{"compound": "low-density amorphous structure of InGaZnO4 at 5.53 grams per cubic centimetre", "system": "O atom (bonded to 1 In, 1 Ga and 1 Zn; 3.22 Å from the defect) at interstitial H (charge -1; as H on metal; nearest metals Zn at 1.6 Å, Zn at 1.7 Å, Zn at 2.5 Å, Zn at 2.9 Å and Zn at 3.1 Å)", "method": "HSE06 on r2SCAN geometries", "remark": "such values missed their lab check; a learned potential made the glass; usually not the lowest form at this charge; includes a lasting rearrangement of the glass", "quadrupole coupling C_Q of ¹⁷O [MHz]": 5.17}